We ran SOGGA on Nb6MoPd in I4/mmm, tetragonal (-1.5% (110) biaxial strain) and found that its calculated energy band gap is 0.00 eV.